First-principles data

Na2AgYCl6 (R3) was studied in r2SCAN + spin-orbit coupling, where its valence spin splitting equals 15 meV and its conduction spin splitting equals 0.00 meV.

SrNi2B2 (Cmcm) was studied in r²SCAN, where its field gradient Vzz (Sr) equals -14.9 ×10²¹ V/m², its field gradient's asymmetry (Sr) equals 0.12, its quadrupole coupling size (Sr) equals 110 MHz, its highest NQR line (Sr) equals 18.3 MHz, its field gradient Vzz (Ni) equals 3.79 ×10²¹ V/m² and its field gradient's asymmetry (Ni) equals 0.67.

Within r2SCAN+rVV10, CrVTe4 (C2/m) is found to have a shear modulus of 18.4 GPa, a Young's modulus of 47.6 GPa, a Poisson ratio of 0.30, a density of 6.55 g/cm³, a hydrostatic bulk modulus of 37.4 GPa and a universal anisotropy index of 1.1.

Sr4CrTa3O12 (Im-3m) was studied in r2SCAN+U, where its interband ε2 (3 eV) equals 0.21 and its interband ε2 (5 eV) equals 1.3.

Within r²SCAN, Ba2PtAu3 (Pmm2) is found to have a mean interband ε2 from 800 to 2500 nm of 9.4.

Within r²SCAN, ScMn2B2 (I4/mmm) is found to have a nearest neighbours (B–B) of 1.79 Å, a nearest neighbours (Mn–B) of 2.23 Å and a nearest neighbours (Sc–B) of 2.60 Å.

Within r²SCAN, CrRh3As4 (Pm) is found to have a plasma frequency of 1.93 eV, a rms Fermi velocity of 2.37 ×10⁵ m/s, a resistivity times mean free path of 34.2 ×10⁻¹⁶ Ω m², a lowest plasma frequency of 1.11 eV, a highest plasma frequency of 2.62 eV and a resistivity times mean free path along best axis of 19.5 ×10⁻¹⁶ Ω m².

Within r²SCAN, Sc4TaIr5 (P4/mmm) is found to have an interband ε2 (3 eV) of 9.6 and an interband ε2 (5 eV) of 19.

AgFeF5 (C2/c) was studied in r2SCAN+U, where its effective density of valence states at 300 K equals 6.8e+19 per cm³, its distance to the next valence band of its spin equals 0.31 eV and its distance to the valence top of the other spin equals 0.19 eV.

Within r²SCAN, Sr3Ga4Si2 (C2/m) (remark: metallic, and in good metals electrons carry most of the heat) is found to have a bulk over shear modulus of 1.20, a longitudinal sound speed of 5.07 km/s, a transverse sound speed of 3.18 km/s, a mean sound speed of 3.51 km/s, a Debye temperature of 359 K and a minimum lattice thermal conductivity of 0.75 W/(m K).

Within r2SCAN+rVV10, AgBiMgCl6 (P-31c) is found to have a field gradient Vzz (Mg) of 0.013 ×10²¹ V/m², a field gradient's asymmetry (Mg) of 0.00, a quadrupole coupling size (Mg) of 0.064 MHz, a highest NQR line (Mg) of 0.019 MHz, a field gradient Vzz (Cl) of -9.53 ×10²¹ V/m² and a field gradient's asymmetry (Cl) of 0.67.

Within r2SCAN+U, Ag2NiPdF6 (P-1) is found to have an other spins edge below the valence band top of 0.00 eV and an other spins edge above the conduction band bottom of 0.07 eV.

Within r2SCAN + spin-orbit coupling, C10H5ClF2N2OS (P-1) is found to have a valence spin splitting of 0.00 meV, a valence spin splitting coefficient α of 0.00 eV Å, a conduction spin splitting of 0.00 meV and a conduction spin splitting coefficient α of 0.00 eV Å.

Within r²SCAN, TaNi6Sn (P4/mmm) is found to have a states at the Fermi level per eV per atom of its element (Ta 5d) of 0.55, a states at the Fermi level per eV per atom of its element (Ni 3d) of 0.44, a states at the Fermi level per eV per atom of its element (Sn 5s) of 0.007 and a states at the Fermi level per eV per atom of its element (Sn 5p) of 0.60.

Within r²SCAN, CuSn2SeS3 (R-3m) is found to have a colour CIELAB (L*) of 61, a colour CIELAB (a*) of -1, a colour CIELAB (b*) of 1 and a colour CIELAB (C*) of 1.

B3S3Br3 (P21/c) was studied in r2SCAN+rVV10 shifted to the HSE06 gap, where its refractive index at 589 nm (along b) equals 1.80, its refractive index at 589 nm (at 11° from a) equals 2.06 and its refractive index at 589 nm (at 15° from c) equals 2.13.

Within r²SCAN, ZrZn7 (P4/mmm) is found to have a reflectance (450 nm) of 65 %, a reflectance (550 nm) of 59 %, a reflectance (633 nm) of 63 % and a reflectance (650 nm) of 63 %.

The 119Sn Mössbauer spectrum of RuSn4 (I4/mmm) was studied in r²SCAN, where its isomer shift against CaSnO3 or SnO2 (Sn) equals 2.03 mm/s, its quadrupole splitting (Sn) equals -1.44 mm/s, its field gradient Vzz (Sn) equals 16.8 ×10²¹ V/m² and its field gradient's asymmetry (Sn) equals 0.47.

Rh2Sn3S3 (R-3) was studied in r²SCAN, where its mean Bader charge (Rh) equals -0.24 e, its mean Bader charge (Sn) equals 0.95 e and its mean Bader charge (S) equals -0.79 e.

CaRu2Al9 (P6/mmm) was studied in r²SCAN, where its permittivity at 633 nm (ε1) equals 20 and its permittivity at 633 nm (ε2) equals 29.

Within r²SCAN, LaYMg (I4mm) is found to have an electrons outside the atoms per formula unit of 0.09.

Sc2Ir3Zn (P-3m1) was studied in r²SCAN, where its plasma frequency equals 5.99 eV, its rms Fermi velocity equals 8.54 ×10⁵ m/s and its resistivity times mean free path equals 12.1 ×10⁻¹⁶ Ω m².

Within r2SCAN+rVV10, Ba4Bi2O (I4mm) is found to have a volume of 37.1 Å³/atom.

TaNbP (Pnma) was studied in r²SCAN (remark: metallic, and in good metals electrons carry most of the heat), where its bulk over shear modulus equals 2.17, its longitudinal sound speed equals 5.70 km/s, its transverse sound speed equals 3.04 km/s, its mean sound speed equals 3.40 km/s, its Debye temperature equals 404 K and its minimum lattice thermal conductivity equals 1.0 W/(m K).